Simulation summary

ZrO$_2$ (Pca2₁) doped with Ge at 6.25% of the cation sublattice, clamped to the polar phase's (001) plane at 0% biaxial strain, in its own lowest orientation, one quasi-random Zr30Ge2O64 cell
functional: GGA-PBEsol
remark: not checked against measurements
film energy relative to the polar orthorhombic phase (Pca2_1) film: 0.0 meV per formula unit

Ge-substituted Hf$_{0.5}$Zr$_{0.5}$O$_2$ with the tetragonal P42/nmc structure and an Ge cation fraction of 6.25%, clamped to the polar phase's (001) plane at -3% biaxial strain, in its own lowest orientation, one quasi-random Hf15Zr15Ge2O64 cell
functional: HSE06 on r2SCAN+rVV10 geometries
remark: the same calculation in r2SCAN+rVV10 missed its lab check; the tetragonal cell is distorted, and is tetragonal only on average
film energy relative to the polar orthorhombic phase (Pca2_1) film: -42.8 meV per formula unit

HfO$_2$ in the polar orthorhombic Pca2_1 phase, clamped to the polar phase's (111) plane at -3% biaxial strain, in its own lowest orientation
functional: GGA-PBEsol
remark: not checked against measurements
film energy relative to the polar orthorhombic phase (Pca2_1) film: -0.8 meV per formula unit

Hf$_{0.5}$Zr$_{0.5}$O$_2$ (Pbcn, SG 60) with titanium at 6.25% of cation sites, clamped to the polar phase's (001) plane at -2% biaxial strain, in its own lowest orientation, one quasi-random Hf15Zr15Ti2O64 cell
functional: r2SCAN+rVV10
remark: not checked against measurements
film energy relative to the polar orthorhombic phase (Pca2_1) film: 27.4 meV per formula unit

Sr-doped antipolar orthorhombic Pbca ZrO$_2$ with 3.12% Sr on the cation sites and 1.56% charge-compensating O vacancies on the O sites, clamped to the polar phase's (111) plane at +3% biaxial strain, in its own lowest orientation, one quasi-random Zr31SrO63 cell
functional: DFT-LDA
remark: not checked against measurements
film energy relative to the polar orthorhombic phase (Pca2_1) film: 4.8 meV per formula unit